formula	space group	theory	calculated band gap [eV]
Rb<sub>2</sub>Ca(CO<sub>3</sub>)<sub>2</sub>	R-3m	HSE06	6.38